Calculated properties

Within B3LYP-D4/C-PCM with 12 explicit outer waters, [Bi(C2O4)2(H2O)4]- (solvent: water) (dodecahedral, singlet, ligand bound by 4 carboxyl O; ligand, in any protonation state: oxalate) is found to have an average bond distance between Bi and the carboxyl O of the ligand of 2.397 Å, an average Bi–O_w bond distance of 2.643 Å, a number of solute–H···OH₂ hydrogen bonds to the outer waters of 7 and a hydrogen-bond number N_HB (donor: outer waters, acceptor: solute) of 10.